At the DFT (PBEsol) level, a gallium atom occupying a silicon lattice site in 3C-SiC (charge -1) shows an on-site IFC of Ga (isotropic) of 17.9 eV/Å².